bilayer iridate Ir2Sr3O7 (Ccce), neutral vacant Sr site (8-fold site), 48-atom simulation cell, with respect to the elemental phases
functional: DFT (PBE)
remark: doubtful: it includes the strain energy of another functional's geometry
E_f: 6.1 eV

Hf3Mo2WN6 (P3)
functional: DFT (PBEsol)
enthalpy of formation: -1.5 eV atom⁻¹